Q: What does r²SCAN+rVV10//rev-vdW-DF2 give for the CH2CCHCH* + O* → CH2CCHC* + OH* step on the (111) surface of Ir (remark: the same calculation in rev-vdW-DF2 missed its lab check)?
A: The barrier height from the separately adsorbed reactants is 1.45 eV.

Task: estimate the r²SCAN+rVV10//rev-vdW-DF2 result for the conversion of surface-bound Zn(C2H5) and MoOF4 into surface-bound Zn(C2H5)F and MoOF3 on Mo(110) (remark: the same calculation in rev-vdW-DF2 missed its lab check; only an estimate, as no saddle converged).
Answer: barrier height from the separately adsorbed reactants 1.10 eV

Q: What does RPBE//rev-vdW-DF2 give for the reaction Ru(acac)* + O* → Ru(CH3C(O)CHC(CH2)O)* + OH* on Ru(0001) (acac: acetylacetonate)?
A: The barrier height from the separately adsorbed reactants is 1.51 eV.

Task: estimate the rev-vdW-DF2 result for the reaction Rh(EtCp)(CO)2* + H* → Rh(CO)2* + EtCpH* on Rh(111) (EtCpH: 1-ethylcyclopentadiene) (remark: this method missed its lab check; the path may rise further; only an estimate, as no saddle converged).
Answer: barrier height from the separately adsorbed reactants 1.11 eV

Q: What does optB88-vdW//rev-vdW-DF2 give for the reaction H2O* + Cl* → HCl* + OH* on Al-terminated RuAl(100) (remark: the same calculation in rev-vdW-DF2 missed its lab check; a lower minimum lies just before the saddle)?
A: The barrier height from the separately adsorbed reactants is 0.92 eV.

Q: What does r²SCAN+rVV10//rev-vdW-DF2 give for the reaction W((CH3)3CN)2(N(CH3)2)2* + H* → W((CH3)3CN)2(N(CH3)2)* + HN(CH3)2* on W(110) (remark: the same calculation in rev-vdW-DF2 missed its lab check)?
A: The barrier height from the separately adsorbed reactants is 1.57 eV.

Q: What does rev-vdW-DF2 give for the reaction Ti(CH3CH(CH3)O)2* + H* → Ti(CH3CH(CH3)O)* + CH3CH(CH3)OH* on Si-terminated C54-TiSi2(111) (remark: this method missed its lab check; the saddle is only one stage's, and another may be higher; DFT didn't follow the whole path)?
A: The barrier height from the separately adsorbed reactants is 1.23 eV.

Q: What does rev-vdW-DF2 give for the reaction Cu(dmap)* + O* → Cu(CH3N(CH3)CH2C(CH3)O)* + OH* on Cu(111) (dmap: 1-dimethylamino-2-propoxide) (remark: this method missed its lab check)?
A: The barrier height from the separately adsorbed reactants is 1.02 eV.